Computed values

## In_Hf defect near the interface between amorphous HfO2 and the amorphous InGa3Zn2O8 beneath it, interface 2, depth 1.4 Å into a-HfO2, 6 oxygen neighbors
r2SCAN results
remark: one site in one model; shallow levels aren't counted
q(E_F = E_VBM), a-InGa3Zn2O8: 0.00 e
q(E_F = E_CBM), a-InGa3Zn2O8: -1 e